Computed values

a-Si3N4 surface bearing 4.3 NH2 groups and 4.3 NH groups per nm², bis(ethylcyclopentadienyl)ruthenium adsorbed on a full inhibitor layer of hexafluoroacetylacetone (enol) (bound by Hhfac + NH2* → C5HO2F6* + NH3; 1.7 per nm²), 1.16 nm² cell / r2SCAN+rVV10 (remark: one patch of a glass that a learned potential made; the slab has a lower form) / shortest distance from the molecule's H to an inhibitor's F: 2.38 Å / height of the precursor's Ru above the undisturbed layer's top heavy atom: 1.1 Å / net Bader charge of the adsorbed molecule: 0.05 e